- TaNbMo2S8 in Pmm2, iron-on-niobium substitution (Fe(Nb)), substituted fraction x = 1/4: r²SCAN (remark: doubtful: it includes the strain energy of another functional's geometry) substitution energy 2.12 eV
- Y4IrTe3 in Cmmm, lutetium-on-yttrium substitution (Lu(Y)) (next to 2 Ir and 4 Te), substituted fraction x = 1/16: GGA-PBEsol substitution energy 0.28 eV